Calculated properties

crystal & space group & system & theory & result \\
\hline
Sm3Co2Ge3 & Cmcm & (001) surface & r2SCAN & surface formation energy 1.09 J m⁻² \\
hilgardite-1A (Ca2B5O9Cl·H2O) & P1 & - & HSE06 & calculated energy gap 6.92 eV \\